We ran r2SCAN+rVV10 on a Ba$_5$Ta$_4$O$_{15}$(0001)/SiO$_2$(101) [P4$_1$2$_1$2] stack and found that its work of separation per unit area is 0.397 J/m2, its shortest nearest-neighbor distance across the interface is 2.55 Å and its interface dipole potential step ΔV is -2.25 eV.

When Ti(0001) on YF$_3$(111) is calculated with r2SCAN+rVV10 (remark: this method failed a lab check: a work of adhesion's change between two substrates), the interface separation energy is 1.28 J/m2, the interfacial work of adhesion (bounded above by 2γ of the metal) is 1.28 J/m2 and the contact angle (CA) is 118 degrees.

We ran r2SCAN+rVV10 on a Fe(110)/cubic La(111) stack and found that its work of separation per unit area is 3.17 J/m2, its shortest nearest-neighbor distance across the interface is 2.73 Å and its Φ(film) − Φ(substrate) is 1.45 eV.

We ran r2SCAN+rVV10 on I4/m Ti5Se4(100) on F-43m ZnSe(110) (remark: this method failed a lab check: work of separation) and found that its work of separation per unit area is 0.234 J/m2.

When a LaZn$_5$(0001)/NaCl(100) stack is calculated with r2SCAN+rVV10 (remark: this method failed a lab check: work of separation), the work of separation per unit area is 0.377 J/m2.

We ran r2SCAN+rVV10 on a WB(001)/ZrN(100) stack and found that its work of separation per unit area is 3.77 J/m2, its shortest nearest-neighbor distance across the interface is 2.23 Å and its Φ(film) − Φ(substrate) is 2.46 eV.

When Cmcm ScSi(001) on Fm-3m CaO(100), fit 2 is calculated with r2SCAN+rVV10 (remark: this method failed a lab check: work of separation), the work of separation per unit area is 0.814 J/m2.

When an Y$_2$BiO$_2$(001)/LiZn(100) stack is calculated with r2SCAN+rVV10, the work of separation per unit area is 1.59 J/m2, the shortest nearest-neighbor distance across the interface is 2.63 Å and the Φ(film) − Φ(substrate) is 1.60 eV.

We ran r2SCAN+rVV10 on a SnO(001)/BiOF(001) stack and found that its work of separation per unit area is 0.356 J/m2, its shortest nearest-neighbor distance across the interface is 3.76 Å and its interface dipole potential step ΔV is -0.262 eV.

When a MgCl$_2$(0001)/rhombohedral InSe(0001) stack is calculated with r2SCAN+rVV10, the work of separation per unit area is 0.178 J/m2, the shortest nearest-neighbor distance across the interface is 3.56 Å and the interface dipole potential step ΔV is -0.0548 eV.

We ran r2SCAN+rVV10 on a ScCl$_3$(0001)/NaBiO$_3$(0001) stack and found that its work of separation per unit area is 0.203 J/m2, its shortest nearest-neighbor distance across the interface is 2.78 Å and its interface dipole potential step ΔV is 0.376 eV.

When a NbAu$_2$(10-11)/AlN(10-10) stack is calculated with r2SCAN+rVV10 (remark: this method failed a lab check: work of separation), the work of separation per unit area is 2.73 J/m2.

We ran r2SCAN+rVV10 on an InP(111)B/hexagonal CdS(0001)A stack and found that its work of separation per unit area is 1.99 J/m2, its shortest nearest-neighbor distance across the interface is 2.54 Å and its interface dipole potential step ΔV is 0.322 eV.

When a TiN(100)/RbF(100) stack is calculated with r2SCAN+rVV10 (remark: this method failed a lab check: work of separation), the work of separation per unit area is 0.362 J/m2.

When C2/m Al2O3(100) on Fd-3m Si(110) is calculated with r2SCAN+rVV10, the work of separation per unit area is 0.318 J/m2, the shortest nearest-neighbor distance across the interface is 2.99 Å and the interface dipole potential step ΔV is 0.188 eV.

We ran r2SCAN+rVV10 on a Cu$_3$Sn(001)/ZnSe(100) stack (remark: this method failed a lab check: work of separation) and found that its work of separation per unit area is 0.820 J/m2.

When P-6m2 NbN(10-10) on Fm-3m Cu(111), fit 4 is calculated with r2SCAN+rVV10, the work of separation per unit area is 2.30 J/m2, the shortest nearest-neighbor distance across the interface is 1.97 Å and the Φ(film) − Φ(substrate) is 0.477 eV.

When a Pt(111)/Bi$_2$Ru$_2$O$_7$(111) stack is calculated with r2SCAN+rVV10, the work of separation per unit area is 2.02 J/m2, the shortest nearest-neighbor distance across the interface is 2.12 Å and the Φ(film) − Φ(substrate) is 2.17 eV.

When a ScSb(100)/CaSe(100) stack, fit 2 is calculated with r2SCAN+rVV10 (remark: this method failed a lab check: work of separation), the work of separation per unit area is 0.407 J/m2.

We ran r2SCAN+rVV10 on a tetragonal HfO$_2$(001)/SnO$_2$(100) stack and found that its work of separation per unit area is 2.03 J/m2, its shortest nearest-neighbor distance across the interface is 1.99 Å and its interface dipole potential step ΔV is -0.454 eV.

When R-3m PdCoO2(01-12) on Pm-3m TbHg(100) is calculated with r2SCAN+rVV10, the work of separation per unit area is 3.95 J/m2, the shortest nearest-neighbor distance across the interface is 2.09 Å and the Φ(film) − Φ(substrate) is 1.71 eV.

We ran r2SCAN+rVV10 on R32 Ni3Se2(01-12) on Pm-3n W(110) and found that its work of separation per unit area is 3.93 J/m2, its shortest nearest-neighbor distance across the interface is 2.44 Å and its Φ(film) − Φ(substrate) is 0.761 eV.

We ran r2SCAN+rVV10 on Fm-3m Au(110) on R-3c GaF3(10-14) (remark: this method failed a lab check: work of separation) and found that its work of separation per unit area is 0.620 J/m2.

When Fm-3m HfB12(100) on Pm-3n Nb3Au(100) is calculated with r2SCAN+rVV10, the work of separation per unit area is 5.27 J/m2, the shortest nearest-neighbor distance across the interface is 2.28 Å and the Φ(film) − Φ(substrate) is 0.911 eV.